First-principles data

According to DFT-r2SCAN, rhombohedral YLu2ScO6 (R3) (-0.5% isotropic strain within the (11-20) plane) has a lattice constant a of 5.635 Å, a lattice constant c of 15.39 Å, a density of 6.797 g/cm³, a mean distance to the nearest neighbour of 2.147 Å, a shortest distance from Y to its first shell of neighbours of 2.181 Å and a longest distance from Y to its first shell of neighbours of 2.434 Å.
According to DFT (LDA), cubic Rb2AgSbCl6 (-2.4% isotropic strain within the (111) plane) has a calculated band gap of 0.87 eV.
At the DFT (LDA) level, rhombohedral Ga2TeS (R-3m) shows an elastic Debye temperature of 247.3 K.
According to DFT-PBEsol, tetragonal ScCo4Al8 (I4/mmm) has an energy of formation of -0.53 eV/atom.
At the DFT-PBE level, alpha-LiAlO2 (at p = 12 GPa) shows a lowest optical phonon at the zone centre (negative if imaginary) of 306.4 cm⁻¹, a mean electronic relative permittivity of 3.079, a long-wavelength refractive index (mean over directions) of 1.755 and a birefringence (extraordinary less ordinary index) of -0.054. Experimentally, LiAlO2 (orthorhombic, Pna21) at ambient pressure has a refractive index of 1.604 (at 589 nm, least principal value).
According to MACE-MPA-0+D3(BJ) (machine-learned potential), orthorhombic TaNb3N4 (Pmm2) has an energy of formation of -1.11 eV/atom.
At the rigid-ion Morse (force field) level, Sr2ZrTiO6 (P4mm) (at 4 GPa) (remark: doubtful) shows a volume of 12.9 Å³/atom.
At the DFT-PBEsol level, hexagonal close-packed Re shows a density of 21.25 g/cm³, a mean distance to the nearest neighbour of 2.731 Å, a lattice constant a of 2.750 Å, a lattice constant c of 4.443 Å and a mean distance from the Re site to its 12 nearest neighbours of 2.740 Å. Measurements on it find a density of 21.02 g/cm³ (hcp, 293 K) and a = 2.761, c = 4.458 Å (hcp, 293 K).
According to PBE+D3(BJ), trigonal InGa2As2Sb (P3m1) has a lowest optical phonon at the zone centre (negative if imaginary) of 31.21 cm⁻¹.
According to SevenNet-l3i5 (machine-learned potential), trigonal HfNbCrN3 (P3m1) has an energy of formation of -1.00 eV/atom.
At the DFT-PBEsol level, VCrCSi (R3m) shows an energy of formation of -0.37 eV/atom.
According to DFT-PBE, Ag5In3Bi4 (Pmm2) (remark: doubtful: it relaxed to a cell whose proportions differ from the given one's by over 8%) has an energy of formation of 0.09 eV/atom.